HSE06 predicts that SnGe in C2/m (pressure: 4 GPa) has a calculated energy gap of 0.42 eV.
PBEsol gives BiHgRbBr3Cl3 in P1 a calculated energy gap of 2.64 eV.
TM gives Al2Be2Si2P5N in P1 (-1.2% uniaxial strain parallel to [100]) a calculated direct gap Eg,dir of 1.083 eV.
SOGGA predicts that Cu3WMo2Ti3Hf3 in Imm2 has a calculated energy gap of 0.00 eV.
PBEsol gives SnNi6Ta in P4/mmm ((110)-plane biaxial strain: +2%) a volume per atom of 12.5 Å3/atom.
HSE06+D3 gives gamma′-gallium monoselenide (pressure: 2 GPa) an a of 3.728 Å, a c lattice constant of 23.42 Å, a D_calc of 5.255 g/cm3, a mean distance to the closest neighbouring atom of 2.432 Å, a smallest first-neighbour distance of gallium of 2.423 Å and a maximum first-shell Ga–neighbour separation r_max of 2.442 Å. Experimentally, GaSe (phase not stated) at ambient pressure has a density of 5.03 g/cm³ (298 K).
PBEsol predicts that AlGaN2 in Cm has a volume per atom of 10.9 Å3/atom.
PBEsol+DMFT gives CoSi in Pnma (-0.5% uniaxial strain along [010]) a highest long-lived on-site d-electron moment in the paramagnetic (PM) phase of 0.188 μ_B, a maximum short-time (τ = 0) d-shell moment of 1.337 μ_B and a ratio of the quasiparticle effective mass to the band mass of 1.428.
PBEsol predicts that AlBP2 in P3m1 (on the lattice of GaBP2) (remark: without LO-TO splitting) has a highest-frequency Γ mode without LO–TO splitting of 742 1/cm.
HSE06 gives Ga4BAs5 in I-4m2 (-1% uniaxial strain along [100]) a calculated energy gap of 1.16 eV.
HSE06 gives Sn2SeS3 in R-3m (remark: doubtful: it includes the strain energy of another functional's geometry) a ΔE_mix vs. R-3m SnSe2 and R-3m SnS2 of 4.823 meV/atom.
r²SCAN+rVV10 gives PdO2 in P-3m1 (on the lattice of NiO2) a calculated direct gap Eg,dir of 1.369 eV.